HSE06 gives a (0 0 1)-oriented Bi2HgSn2 surface (#2) (d_slab = 11.5 Å) (remark: doubtful: it includes the strain energy of another functional's geometry) an E_surf of 0.39 J/m².
PBEsol predicts that a (1 0 0)-oriented Hg2MgSSe2 surface (#36) (d_slab = 12.7 Å) has an E_surf of 0.19 J/m².